Computed values

Q: What does r2SCAN-D4//ωB97X-D3(BJ) give for the gas-phase DEA pathway of MgCl(NH2) with MgCl⁻ as the ionic fragment and NH2 as the neutral fragment (remark: not checked against measurements)?
A: The thermochemical threshold energy at 0 K is 1.92 eV.

Q: What does rev-vdW-DF2//r2SCAN+rVV10 give for the reaction InCl3(py)2* + 3 H* (on O) → In vacancy holding 3 H + InCl3(py)2(g) (py = pyridine) at a top In atom (originally bonded to 5 O) on bare (111) facet of bixbyite-structured In2O3 (in-plane supercell area: 1.78 nm2) (remark: not checked against measurements; a state may be metastable)?
A: The desorption energy of the etch product is 2.42 eV.

Task: estimate the r²SCAN result for a Ga atom (neighbours O at 1.84, 1.84, 1.85 and 1.91 Å; nearest metal Ga at 3.12 Å; 4.7 Å from the defect) at an O vacancy (charge +1; the missing O was bonded to 2 Ga and 1 Zn; nearest metals Ga at 1.6 Å, Zn at 2.6 Å, Ga at 2.7 Å, Ga at 3.1 Å and Zn at 3.2 Å) in amorphous Ga-Zn oxide (Ga:Zn = 1:1) (remark: not checked against measurements; a learned potential made the glass; this method's Ga and In couplings were 30 to 70% too small in two measured radicals; the isotropic part lacks core polarization; this form is never the stable one in HSE06).
Answer: isotropic ⁶⁹Ga hyperfine coupling 29.7 MHz, principal ⁶⁹Ga hyperfine value (smallest in size) 28.1 MHz, principal ⁶⁹Ga hyperfine value (middle in size) 28.8 MHz and principal ⁶⁹Ga hyperfine value (largest in size) 32.2 MHz

Task: estimate the r2SCAN+rVV10 result for a shorted SrRuO3(001)/BaTiO3(001)/SrRuO3(001) MFM stack (tetragonal P4mm ferroelectric, SrO electrode termination) (25 cation planes thick, ending in TiO2, cubic perovskite SrRuO3 strained to fit the film, abrupt single-domain model, planes counted from the interface that the polarization points away from) (remark: not checked against measurements).
Answer: out-of-plane polar cation-anion offset in cation plane 19 0.11 Å, out-of-plane polar cation-anion offset in cation plane 20 0.09 Å, out-of-plane polar cation-anion offset in cation plane 21 0.11 Å, out-of-plane polar cation-anion offset in cation plane 22 0.09 Å, out-of-plane polar cation-anion offset in cation plane 23 0.11 Å and out-of-plane polar cation-anion offset in cation plane 24 0.10 Å

Q: What does CCSD(T)//ωB97X-D3(BJ) give for the gas-phase dissociative ionization e⁻ + cyclopentanone → C5H7O (SMILES O=C1[CH]CCC1) + H⁺ + 2 e⁻?
A: The thermochemical threshold energy at 0 K is 17.51 eV.

Q: What does RPBE//rev-vdW-DF2 give for the reaction SiH3OH* → SiH2OH* + H* on Ru/Si-terminated CsCl-type RuSi(110) (remark: it probably has a faster way to split)?
A: The activation barrier from the adsorbed reactant is 0.40 eV and the energy of the transition state relative to the gas-phase reactant is -0.66 eV.

Q: What does r²SCAN give for F_i defect in amorphous In-Ga oxide, cation ratio In:Ga = 2:1 (fluoride site in the -1 state, F bound to 3 In (2.12, 2.29, 2.38 Å), EF at the CB edge, vs. ½F2) (remark: a learned potential made the glass; not checked against measurements; one site in one model)?
A: The formation energy (charge -1) is -2.89 eV.

Q: What does r2SCAN+rVV10 give for the etch step *AlCl + *Cl → AlCl2(g) (the Al is an adatom, and takes Cl from the terrace) on Al(111) with 5.4×10¹⁴ Cl/cm² on its terrace (in-plane supercell area: 1.10 nm2) (remark: not checked against measurements; the open-shell product is less sure)?
A: The desorption energy of the gaseous product is 2.21 eV.

Task: estimate the rev-vdW-DF2//r2SCAN+rVV10 result for the reaction AsH3(g) → AsH2* + H* (dissociative adsorption; AsH2 goes to the Ga atom and H to the As atom) at a threefold atom at the trench's edge and the dimer atom that it bears (bare Ga and bare As) on clean GaAs(001) beta2(2x4) (2.55 nm² simulation cell) (remark: not checked against measurements).
Answer: adsorption energy before reaction (negative if bound) -0.52 eV and reaction energy (from the separated reactants to the product) -0.75 eV

Task: estimate the HSE06-D3//r2SCAN+rVV10 result for InMe3 adsorbed on Si0.5Ge0.5(100)-(2×1), with one Cl on each dimer atom (coverage 0.82 per nm², reacted: split into InCH3Cl (with Cl from the surface, on Si) and C2H6 (unbound), 2 In-C bonds opened and 1 C-C bond formed) (remark: not checked against measurements; one random arrangement of the alloy; other products may be lower).
Answer: reactive adsorption energy from the gas (negative if exothermic) -1.91 eV

Task: estimate the rev-vdW-DF2//r2SCAN+rVV10 result for the ligand transfer F* + SiHCl(CH3)2 → Cl* + SiHF(CH3)2, which hands Cl to a top Al atom (originally bonded to 6 F) on alpha-AlF3 (01-12), 6-fold coordinated site (in-plane supercell area: 1.92 nm2) (remark: r2SCAN+rVV10 missed its lab check on barriers; a lower path may exist; the barrier may be largely the molecule's release from another site; the saddle may be that of another motion).
Answer: activation barrier (from the adsorbed state) 1.06 eV, transition-state energy (relative to the separated reactants) 0.14 eV, reverse barrier (from the adsorbed products) 1.49 eV and overall barrier (largest rise from any state to a later one, desorption included) 1.34 eV

Task: estimate the r2SCAN+rVV10 result for 4H-BaSnO3 (at zero stress) (remark: not checked against measurements; the 4H hexagonal cell's phonons weren't tested).
Answer: energy relative to the perovskite phase 426.3 meV per formula unit

Q: What does r2SCAN ΔSCF on r2SCAN+rVV10 geometries give for a Si atom (in C3H7Cl2Si; bonded to C and 2 Cl, and to O of the surface) of reacted Si(nPr)Cl3 (split into C3H7Cl2Si (on Hf and O) and Cl (on Hf)) on hydroxylated monoclinic HfO2(-111), with 2.3 terminal OH and 2.3 bridging OH per nm² (coverage 0.76 per nm²) (remark: its lab check passed, but had no case like this; other products may be lower)?
A: The core-level Si 2p3/2 binding energy (from the vacuum level of the adsorbate-free surface, calibrated to one measured line) is 107.34 eV.

Q: What does HSE give for O on N's site next to interstitial O in β-Si3N4 (P63/m) (charge 0, spin 1/2, on the N site with 3 Si at a mean 1.73 Å, about Cs symmetry, nucleus: O with 2 Si at 1.65 Å, part of the defect, 4.56 Å from the atom with the most spin)?
A: The isotropic ¹⁷O hyperfine coupling a is -0.03 MHz, the axial ¹⁷O hyperfine coupling b (A∥ = a + 2b) is -0.12 MHz, the quadrupole coupling eQVzz/h of ¹⁷O is -5.56 MHz, the field-gradient asymmetry η is 0.30 and the net spin on the atom (in its Voronoi cell) is 0.000 electrons.

Q: What does PBEsol on HSE06 geometries give for the model's only Si atom bonded to two O, one H and one Si in the Si in a stack of (001)Si/SiO2 structure (model no. 2) (remark: atoms' shifts narrowly missed their lab check; one small model of the interface; the frozen core made Si's shifts 12% too large in test molecules)?
A: The initial-state Si 2p binding-energy shift (relative to the mean line inside the Si) is 1.00 eV.

Q: What does B2GP-PLYP-D3(BJ)//ωB97X-D3(BJ) give for the ion-pair process e⁻ + GeH2(PH3) → [GeH2]⁻ + [PH3]⁺ + e⁻ (gas phase) (remark: not checked against measurements)?
A: The thermochemical threshold energy at 0 K is 9.54 eV.